Computed values

BeSrPF [#129] (temperature: 300) was studied in Boltzmann equation in PET-OMAD (on a structure that the potential relaxed and DFT didn't), where its Λ50 at 300 K (phonon BTE, MLIP) equals 15.5 nm.
Within Boltzmann equation in PET-MAD (on a structure that the potential relaxed and DFT didn't), ZrPt2O6 [#162] (temperature: 300, grain: 20) is found to have a Λ50 at 300 K (phonon BTE, MLIP) of 67.1 nm and an average lattice thermal conductivity at 300 K for a grain size of 20 nm (BTE, machine-learning potential) of 7 W m-1 K-1.